{"formula": "Ag3Cu3Sn2", "sg": "R3m", "case": "at 4.5 GPa", "xc": "PBEsol", "DOS near EF (about ±0.2 eV) [states/eV per atom]": 0.214}
{"formula": "lutetium gold silicide (LuAuSi)", "sg": "P-6m2", "case": "uniaxial strain ∥ [0001]: +2.25%, transverse dimensions constant", "xc": "HSE06", "DOS near EF (about ±0.2 eV) [states/eV per atom]": 0.207}
{"formula": "intermetallic Sr5Ag", "sg": "P4/mmm", "xc": "vdW-DF3-opt2", "DOS near EF (about ±0.2 eV) [states/eV per atom]": 1.062}
{"formula": "intermetallic NbRuCo4", "sg": "F-43m", "case": "(111) in-plane biaxial strain of -0.75%", "xc": "rSCAN", "DOS near EF (about ±0.2 eV) [states/eV per atom]": 0.777, "near-EF spin polarization [%]": -38.94, "highest spin magnetic moment among all atomic sites [μB]": 1.806}
{"formula": "ordered Cd0.5Hg0.5Se", "sg": "P4/mmm", "xc": "LDA (VWN)", "DOS near EF (about ±0.2 eV) [states/eV per atom]": 0.366, "Fermi-surface average of vF [10⁵ m/s]": 6.001}
{"formula": "HfPdSb", "sg": "P-62m", "xc": "r2SCAN", "DOS near EF (about ±0.2 eV) [states/eV per atom]": 0.737}
{"formula": "intermetallic NbWIr6", "sg": "P-6m2", "xc": "LDA", "DOS near EF (about ±0.2 eV) [states/eV per atom]": 0.465}
{"formula": "TaHfS2Se2", "sg": "C2/m", "case": "under biaxial strain of -2.25% in the (100) plane, other dimensions fixed", "xc": "LDA", "DOS near EF (about ±0.2 eV) [states/eV per atom]": 0.337}
{"formula": "Cu2SrGeSb2", "sg": "P-3m1", "case": "(0001) in-plane biaxial strain of +2%", "xc": "r2SCAN", "DOS near EF (about ±0.2 eV) [states/eV per atom]": 0.117, "energy relative to the unstrained structure [meV per atom]": 5.988, "average in-plane stress (σxx + σyy)/2 (tensile > 0) [GPa]": 2.095}
{"formula": "intermetallic HfCuSn", "sg": "P6_3/mmc", "xc": "HSE06", "DOS near EF (about ±0.2 eV) [states/eV per atom]": 0.241}
{"formula": "TiV4W", "sg": "F-43m", "xc": "WC", "DOS near EF (about ±0.2 eV) [states/eV per atom]": 1.522}
{"formula": "delta-TiH2", "case": "+2% uniaxial strain parallel to [110]", "xc": "r2SCAN", "DOS near EF (about ±0.2 eV) [states/eV per atom]": 0.352, "energy relative to the unstrained structure [meV per atom]": -3.865, "uniaxial stress (tension positive) [GPa]": -0.955}
{"formula": "intermetallic IrTi7", "sg": "Fm-3m", "xc": "PBEsol", "remark": "doubtful: the average over energy may be far from the value at the Fermi level itself, and can even change the other way", "DOS near EF (about ±0.2 eV) [states/eV per atom]": 1.760}
{"formula": "Ga5N4Sb", "sg": "R3m", "case": "under biaxial strain of +1% in the (0001) plane, other dimensions fixed", "xc": "MS-B86bl", "DOS near EF (about ±0.2 eV) [states/eV per atom]": 0.132}
{"formula": "scandium iridium iron boride (ScIrFeB2)", "sg": "I-4m2", "xc": "PBEsol", "DOS near EF (about ±0.2 eV) [states/eV per atom]": 0.755, "near-EF spin polarization [%]": -37.87, "highest spin magnetic moment among all atomic sites [μB]": 1.163}
{"formula": "intermetallic HgAg4", "sg": "Immm", "xc": "PBEsol", "DOS near EF (about ±0.2 eV) [states/eV per atom]": 0.284, "Hill shear modulus [GPa]": 28.91, "E_VRH [GPa]": 79.75, "Poisson's ratio νH in the Hill approximation": 0.379, "longitudinal sound velocity vl (polycrystalline) [km/s]": 3.514, "speed of sound (shear waves, polycrystal) [km/s]": 1.549}
{"formula": "intermetallic LiTiPt2", "sg": "P4/mmm", "xc": "TM", "DOS near EF (about ±0.2 eV) [states/eV per atom]": 0.529, "Fermi-surface average of vF [10⁵ m/s]": 4.332}
{"formula": "yttrium cobalt aluminum silicide (Y3CoAl3Si2)", "sg": "P-62m", "xc": "WC", "DOS near EF (about ±0.2 eV) [states/eV per atom]": 0.286}
{"formula": "intermetallic Ti3MoCu3", "sg": "R3m", "case": "at p = 4.5 GPa", "xc": "r2SCAN", "DOS near EF (about ±0.2 eV) [states/eV per atom]": 0.829}
{"formula": "intermetallic UV2", "sg": "Fd-3m", "xc": "r2SCAN", "DOS near EF (about ±0.2 eV) [states/eV per atom]": 1.816}
{"formula": "Sn2S3Te", "sg": "P3m1", "case": "-3% uniaxial strain along [1-100]", "xc": "rev-vdW-DF2", "DOS near EF (about ±0.2 eV) [states/eV per atom]": 0.297, "energy relative to the unstrained structure [meV per atom]": 4.083, "uniaxial stress (tension positive) [GPa]": -1.800}
{"formula": "palladium nickel platinum silicide (PdNiPtSi2)", "sg": "Pmc2_1", "case": "(100) in-plane biaxial strain of +1.2%", "xc": "HSE06", "DOS near EF (about ±0.2 eV) [states/eV per atom]": 0.106, "energy relative to the unstrained structure [meV per atom]": 2.736, "average in-plane stress (σxx + σyy)/2 (tensile > 0) [GPa]": 2.662}
{"formula": "intermetallic YAgGa", "sg": "C2/m", "xc": "PBEsol", "DOS near EF (about ±0.2 eV) [states/eV per atom]": 0.500}
{"formula": "Nb3Pt2", "sg": "P63/mmc", "xc": "HSE06", "DOS near EF (about ±0.2 eV) [states/eV per atom]": 0.633}
{"formula": "intermetallic Ir3RhCo6", "sg": "P3m1", "xc": "HSE06", "remark": "doubtful: the cell isn't fully relaxed", "DOS near EF (about ±0.2 eV) [states/eV per atom]": 0.400, "near-EF spin polarization [%]": -13.35, "highest spin magnetic moment among all atomic sites [μB]": 2.314}
{"formula": "lead aluminum tin oxide (PbAl2SnO6)", "sg": "P4/mmm", "case": "in the unit cell of BaAl2SnO6", "xc": "PBEsol", "DOS near EF (about ±0.2 eV) [states/eV per atom]": 0.261}
{"formula": "intermetallic Ta5Nb4", "sg": "Fmmm", "case": "uniaxial strain ∥ [010]: -2.25%, transverse dimensions constant", "xc": "r2SCAN", "DOS near EF (about ±0.2 eV) [states/eV per atom]": 1.277}
{"formula": "Hf3InP", "sg": "Cmcm", "xc": "PBEsol", "DOS near EF (about ±0.2 eV) [states/eV per atom]": 0.681}
{"formula": "lanthanum cobalt germanide (LaCoGe2)", "sg": "Cmcm", "xc": "r2SCAN", "DOS near EF (about ±0.2 eV) [states/eV per atom]": 0.539}
{"formula": "intermetallic Ni5CuAl4", "sg": "P4/mmm", "xc": "LAK", "remark": "doubtful", "DOS near EF (about ±0.2 eV) [states/eV per atom]": 0.493}
{"formula": "ZnHgSeTe", "sg": "Pmn2_1", "case": "+1% uniaxial strain parallel to [100]", "xc": "PBEsol", "DOS near EF (about ±0.2 eV) [states/eV per atom]": 0.020, "energy relative to the unstrained structure [meV per atom]": 0.388, "uniaxial stress (tension positive) [GPa]": 0.482}
{"formula": "L12 TiIr3", "sg": "Pm-3m", "case": "at 2 GPa", "xc": "PBEsol", "DOS near EF (about ±0.2 eV) [states/eV per atom]": 0.672, "Fermi-surface average of vF [10⁵ m/s]": 4.898, "Hill shear modulus [GPa]": 191.3, "E_VRH [GPa]": 482.7, "elastic modulus C11 [GPa]": 499.0, "elastic modulus C12 [GPa]": 257.1}